Simulation summary

ordered Ba₀.₅Ca₀.₅ZrO₃ (P4/mmm) by PBE0@PBE -> calculated lowest direct bandgap 6.156 eV
TiGeO4 (Cmmm) by GGA-PBEsol -> calculated lowest direct bandgap 1.173 eV
Ge₅Si (P3̄m1) by HSE06@PBE -> calculated lowest direct bandgap 0.854 eV
Pb3SSe2 (C2/m), +2.4% biaxial strain in the (001) plane by AM05 -> calculated lowest direct bandgap 0.404 eV